DFT results

1. Ag$_2$FeCuP$_2$O$_8$ (P$\bar{4}$): DFT-PBEsol bulk modulus 58 GPa
2. Sr$_2$RuZnO$_6$ (strontium ruthenium zinc oxide) (I4/m): SevenNet-0 (machine-learned potential) energy of formation -1.86 eV/atom
3. PdIn (Pm-3m), +3.6% biaxial strain in the (110) plane, other dimensions held: PET-OMat-S (machine-learned potential) energy relative to the unstrained cell 29.59 meV/atom, mean in-plane stress, positive in tension 6.608 GPa
4. Mn-Fe-Pd-Ni compound MnFePd$_2$Ni$_4$ (P4/mmm), (001) biaxial strain, ε$_∥$ = +1%, ε$_⊥$ = 0: PET-OMat-S (machine-learned potential) energy relative to the unstrained cell 2.907 meV/atom, mean in-plane stress, positive in tension 3.611 GPa